- bandylite (H<sub>4</sub>CuBO<sub>4</sub>Cl), neutral Cl antisite on the Cu site, calculated in a cell of 44 atoms: PBEsol+DMFT largest lasting moment of a d shell in the paramagnet 0.904 μB, largest instantaneous moment of a d shell 0.956 μB
- CuNi<sub>3</sub>V<sub>4</sub>O<sub>14</sub> (No. 1): PBEsol+DMFT largest lasting moment of a d shell in the paramagnet 1.837 μB, largest instantaneous moment of a d shell 1.888 μB
- Ag<sub>2</sub>RuBr<sub>6</sub> (No. 148), freestanding sheet, 1 monolayer: PBEsol+DMFT largest lasting moment of a d shell in the paramagnet 1.812 μB, largest instantaneous moment of a d shell 2.193 μB
- Mn (manganese metal) (No. 223): PBEsol+DMFT largest lasting moment of a d shell in the paramagnet 0.603 μB, largest instantaneous moment of a d shell 2.091 μB, mass enhancement of the quasiparticles 1.740
- RuCoCu<sub>2</sub>Al<sub>4</sub> (No. 99), Cd incorporated on the Al sublattice (next to 6 Al, 4 Co and 4 Cu), sublattice concentration 1/16: PBEsol+DMFT largest lasting moment of a d shell in the paramagnet 0.214 μB, largest instantaneous moment of a d shell 1.348 μB
- MoGaO<sub>3</sub>(110) surface (No. 15), t<sub>film</sub> = 13.4 Å: PBEsol+DMFT (remark: not the ground state) largest lasting moment of a d shell in the paramagnet 2.775 μB, largest instantaneous moment of a d shell 2.935 μB
- beta-molybdenum digermanide, Cd incorporated on the Ge sublattice, sublattice concentration 1/18: PBEsol+DMFT largest lasting moment of a d shell in the paramagnet 0.157 μB, largest instantaneous moment of a d shell 1.732 μB
- Ir3NiSi2 (Pmc21), Ge substituting for Si (next to 9 Ir and 1 Ni), 1 in 8: PBEsol+DMFT largest lasting moment of a d shell in the paramagnet 0.133 μB, largest instantaneous moment of a d shell 1.007 μB
- Fe<sub>2</sub>TlS<sub>2</sub>(100) surface (No. 139), t<sub>film</sub> = 3.6 Å: PBEsol+DMFT largest lasting moment of a d shell in the paramagnet 1.346 μB, largest instantaneous moment of a d shell 2.183 μB, mass enhancement of the quasiparticles 2.641
- NiZn<sub>2</sub>O<sub>4</sub> (No. 74): PBEsol+DMFT largest lasting moment of a d shell in the paramagnet 0.283 μB, largest instantaneous moment of a d shell 1.228 μB
- NiGaAlO<sub>4</sub> (No. 74): PBEsol+DMFT (remark: not the ground state) largest lasting moment of a d shell in the paramagnet 1.861 μB, largest instantaneous moment of a d shell 1.897 μB
- Y<sub>3</sub>Ir<sub>2</sub>NiAl<sub>3</sub> (No. 157), neutral Ir vacancy defect, calculated in a cell of 27 atoms: PBEsol+DMFT largest lasting moment of a d shell in the paramagnet 0.034 μB, largest instantaneous moment of a d shell 1.002 μB
- MnAu8Cu2, (110) film, about 8 Å thick (on the ordered crystal's own axes): PBEsol+DMFT largest lasting moment of a d shell in the paramagnet 3.946 μB, largest instantaneous moment of a d shell 4.019 μB
- Pt<sub>3</sub>Ga, film, in (101) orientation,, ~9 Å thick, outermost Pt replaced by Pd: PBEsol+DMFT largest lasting moment of a d shell in the paramagnet 0.039 μB, largest instantaneous moment of a d shell 0.709 μB, mass enhancement of the quasiparticles 1.019
- Ti<sub>8</sub>Ag<sub>4</sub>Al<sub>19</sub>Fe (No. 139): PBEsol+DMFT largest lasting moment of a d shell in the paramagnet 1.910 μB, largest instantaneous moment of a d shell 2.334 μB
- Sc<sub>2</sub>MnNiO<sub>6</sub> (No. 14): PBEsol+DMFT (remark: not the ground state) largest lasting moment of a d shell in the paramagnet 2.945 μB, largest instantaneous moment of a d shell 3.132 μB
- TiTa<sub>2</sub>NiSi<sub>4</sub> (No. 25): PBEsol+DMFT largest lasting moment of a d shell in the paramagnet 0.173 μB, largest instantaneous moment of a d shell 1.611 μB
- Fe<sub>3</sub>AuO (No. 63), B incorporated on the O sublattice, sublattice concentration 1/6: PBEsol+DMFT largest lasting moment of a d shell in the paramagnet 2.853 μB, largest instantaneous moment of a d shell 2.982 μB
- CoGe (cobalt monogermanide) (No. 62), (001) slab, t<sub>film</sub> = 9.1 Å: PBEsol+DMFT largest lasting moment of a d shell in the paramagnet 0.284 μB, largest instantaneous moment of a d shell 1.399 μB, mass enhancement of the quasiparticles 1.422
- Cs2CuMnI5Cl (Fmm2): PBEsol+DMFT (remark: doubtful: differences from other cells or methods may come from unequal k-meshes, smearings or other settings) largest lasting moment of a d shell in the paramagnet 4.561 μB, largest instantaneous moment of a d shell 4.614 μB
- Sc2Co3Al (P63/mmc), (10-10) surface, 8.7 Å film: PBEsol+DMFT largest lasting moment of a d shell in the paramagnet 0.632 μB, largest instantaneous moment of a d shell 1.468 μB, mass enhancement of the quasiparticles 1.516
- Co3Ni (P63/mmc): PBEsol+DMFT largest lasting moment of a d shell in the paramagnet 0.856 μB, largest instantaneous moment of a d shell 1.628 μB
- Y<sub>4</sub>Co<sub>2</sub>Ni<sub>6</sub>SiGe<sub>7</sub> (No. 121): PBEsol+DMFT largest lasting moment of a d shell in the paramagnet 0.472 μB, largest instantaneous moment of a d shell 1.472 μB, mass enhancement of the quasiparticles 1.442
- MnRh5Se8 (I-4m2), S substituting for Se (next to 4 Rh), 1 in 16: PBEsol+DMFT largest lasting moment of a d shell in the paramagnet 3.769 μB, largest instantaneous moment of a d shell 3.913 μB
- ZrIrPdAl(110) surface (No. 216), t<sub>film</sub> = 4.5 Å: PBEsol+DMFT largest lasting moment of a d shell in the paramagnet 0.019 μB, largest instantaneous moment of a d shell 0.743 μB, mass enhancement of the quasiparticles 1.005
- H<sub>4</sub>MnO<sub>2</sub>Br<sub>2</sub> (No. 12), neutral Br vacancy defect, calculated in a cell of 36 atoms: PBEsol+DMFT (remark: not the ground state) largest lasting moment of a d shell in the paramagnet 4.874 μB, largest instantaneous moment of a d shell 4.887 μB
- PdSbF<sub>6</sub> (No. 225), Pb incorporated on the Sb sublattice, sublattice concentration 1/4: PBEsol+DMFT largest lasting moment of a d shell in the paramagnet 1.812 μB, largest instantaneous moment of a d shell 1.863 μB
- FePt3 (P63/mmc), neutral Fe vacancy, 24-atom cell: PBEsol+DMFT largest lasting moment of a d shell in the paramagnet 2.920 μB, largest instantaneous moment of a d shell 3.061 μB
- SrV<sub>4</sub>O<sub>10</sub> (No. 2), Pt incorporated on the vanadium sublattice (site 3 of 4), sublattice concentration 1/8: PBEsol+DMFT largest lasting moment of a d shell in the paramagnet 0.913 μB, largest instantaneous moment of a d shell 1.603 μB
- Mn<sub>5</sub>BGe<sub>3</sub> (No. 193): PBEsol+DMFT largest lasting moment of a d shell in the paramagnet 2.005 μB, largest instantaneous moment of a d shell 2.660 μB
- TiAl<sub>5</sub>(010) surface (No. 12), t<sub>film</sub> = 12.8 Å: PBEsol+DMFT largest lasting moment of a d shell in the paramagnet 0.255 μB, largest instantaneous moment of a d shell 1.686 μB, mass enhancement of the quasiparticles 1.149
- Cr2CoC (Pnma): PBEsol+DMFT largest lasting moment of a d shell in the paramagnet 0.223 μB, largest instantaneous moment of a d shell 1.944 μB, mass enhancement of the quasiparticles 1.332